DFT results

formula & symmetry & system & theory & remark & E$_f$ [eV] \\
\hline
BiSb$_3$Te$_6$ & P1, No. 1 & neutral missing Te atom ($\mathrm{V_{Te}}$) (site 5 of 6), 30-atom cell, from the pure elements & PBE+D3 & doubtful: it includes the strain energy of another functional's geometry & 1.5 \\
In$_4$AlP$_5$ (indium aluminum phosphide) & Cm, No. 8 & neutral missing P atom ($\mathrm{V_{P}}$) (site 2 of 5), 30-atom cell, from the pure elements & LDA & doubtful: it includes the strain energy of another functional's geometry & 2.6 \\
YSc$_2$N$_3$ (yttrium scandium nitride) & C2/m, No. 12 & neutral interstitial Sc ($\mathrm{Sc_{i}}$), 24-atom cell, from the pure elements & PET-OMat-S (machine-learned potential) & - & 6.6 \\
cobalt blue (CoAl$_2$O$_4$) & - & neutral Co-on-Al antisite defect ($\mathrm{Co_{Al}}$), 28-atom cell, from the pure elements & GGA-PBE & doubtful: it includes the strain energy of another functional's geometry & 4.7 \\
TaWAs$_4$ (tantalum tungsten arsenide) & Cm, No. 8 & neutral missing As atom ($\mathrm{V_{As}}$) (next to 3 As, 2 Ta and 3 W), 36-atom cell, from the pure elements & LDA & doubtful: it includes the strain energy of another functional's geometry & 2.5 \\
MoNbS2Se2 & P3m1 & neutral Nb-on-Mo antisite, 24-atom cell, from the pure elements & PET-OMat-S (machine-learned potential) & doubtful: it includes the strain energy of another functional's geometry & -0.5 \\
TaWMo intermetallic & I4mm, No. 107 & neutral missing Ta atom ($\mathrm{V_{Ta}}$), 27-atom cell, from the pure elements & LDA & doubtful: it includes the strain energy of another functional's geometry & 5.4 \\
Zn2TiO4 & P4322 & neutral Ti vacancy, 28-atom cell, from the pure elements & r²SCAN & - & 14.5 \\
In$_5$P$_2$AsSb$_2$ & P1, No. 1 & neutral missing In atom ($\mathrm{V_{In}}$) (site 2 of 5), 30-atom cell, from the pure elements & r²SCAN & - & 2.9 \\
B2 TiRu & Pm$\bar{3}$m, No. 221 & neutral missing Ru atom ($\mathrm{V_{Ru}}$), 32-atom cell, Ti-rich & GGA-PBE & - & 1.2 \\
Si$_3$Ge$_5$ & Pmm2, No. 25 & neutral missing Si atom ($\mathrm{V_{Si}}$) (next to 3 Ge and 1 Si), under +0.75% of biaxial strain in the (100) plane ({110} on the underlying cubic axes), 32-atom cell, Ge-rich & GGA-PBEsol & doubtful & 3.0 \\
In3Ga2PAs4 & Cm & neutral In vacancy (next to 3 As and 1 P), 30-atom cell, from the pure elements & GGA-PBE & - & 3.0 \\
CoNi$_2$Si$_6$ (cobalt nickel silicide) & Immm, No. 71 & neutral Co-on-Ni antisite defect ($\mathrm{Co_{Ni}}$), 36-atom cell, from the pure elements & SCAN & doubtful: it includes the strain energy of another functional's geometry & -0.3 \\
Li$_4$Sr intermetallic & P6$_3$/mmc, No. 194 & neutral missing Li atom ($\mathrm{V_{Li}}$) (next to 12 Li), 30-atom cell, Li-rich & vdW-DF & doubtful: it includes the strain energy of another functional's geometry & 0.3 \\
GaBSb2 & R3m & neutral Sb vacancy (next to 1 B and 3 Ga), 28-atom cell, from the pure elements & MACE-MPA-0 (machine-learned potential) & - & 0.5 \\
Ti$_2$Ag intermetallic & I4/mmm, No. 139 & neutral Ti-on-Ag antisite defect ($\mathrm{Ti_{Ag}}$), under +2% of biaxial strain in the (001) plane, 27-atom cell, Ti-rich & GGA-PBEsol & - & 0.6 \\
Na$_2$BiNbO$_6$ (sodium bismuth niobium oxide) & R3, No. 146 & neutral missing O atom ($\mathrm{V_{O}}$) (site 1 of 2), 30-atom cell, from the pure elements & SevenNet-0 (machine-learned potential) & - & 0.2 \\
TaNb$_2$N$_3$ (tantalum niobium nitride) & P$\bar{6}$m2, No. 187 & neutral missing Ta atom ($\mathrm{V_{Ta}}$), 24-atom cell, from the pure elements & PET-MAD-S 1.6 (machine-learned potential) & - & 3.2 \\
Pd$_2$Si (palladium silicide) & P31m, No. 157 & neutral H in an interstitial position ($\mathrm{H_{i}}$), 27-atom cell, Pd-rich & PET-OMat-S (machine-learned potential) & - & 0.7 \\
TiWAl6 & P4/mmm & neutral Ti-on-W antisite, 32-atom cell, from the pure elements & MACE-MPA-0 (machine-learned potential) & - & -0.9 \\
GaAl$_3$As$_2$SbP & Pm, No. 6 & neutral Ga-on-P antisite defect ($\mathrm{Ga_{P}}$), 32-atom cell, from the pure elements & GGA-PBEsol & - & 2.4 \\
Si$_5$C$_3$Ge$_2$ & C2, No. 5 & neutral C-on-Ge antisite defect ($\mathrm{C_{Ge}}$), 30-atom cell, from the pure elements & SevenNet-l3i5 (machine-learned potential) & - & 0.3 \\
Li3InGa & R3m & neutral In-on-Ga antisite, 35-atom cell, from the pure elements & vdW-DF-C09 & doubtful: it includes the strain energy of another functional's geometry & 0.1 \\
AgTa2Sb3 & P-4m2 & neutral Sb vacancy (8-fold site), 24-atom cell, from the pure elements & PET-OMat-S (machine-learned potential) & - & 2.2 \\